Calculated properties

Within PET-OMAD-S (machine-learned potential), fergusonite yttrium niobate in C2/c is found to have a Debye temperature ΘD from the average sound velocity of 491.6 K.